Computed values

Formula  Space group  Theory  Result
trigonal BaCaPd2Ga2  P-3m1  r2SCAN meta-GGA  number of electrons in occupied 4p states per Ga atom 2.4; DOS-weighted average of E − EF over occupied Ga 4p states -2.12 eV
La2NiCuC  P4/mmm  r2SCAN meta-GGA  number of electrons in occupied 5d states per La atom 2.2; DOS-weighted average of E − EF over occupied La 5d states -2.23 eV; number of electrons in occupied 4f states per La atom 0.2; DOS-weighted average of E − EF over occupied La 4f states -1.95 eV; number of electrons in occupied 3d states per Ni atom 8.6; DOS-weighted average of E − EF over occupied Ni 3d states -2.58 eV